{"compound": "Mg at the (11-23)[1-100] symmetric tilt grain boundary in hcp Ru", "system": "1.21 solute atoms per nm²", "method": "GGA-PBEsol", "remark": "the same calculation in r2SCAN missed its lab check", "segregation energy from its most stable site in bulk Ru (negative if bound) (most stable site) [eV]": -1.33}